According to PET-MAD-S 1.6 (machine-learned potential), hexagonal Ta-W-Co compound TaWCo<sub>6</sub> (space group P-6m2, No. 187) (+1.2% axial strain in the [11-20] direction) has a mean atomic volume of 11.5 Å3/atom.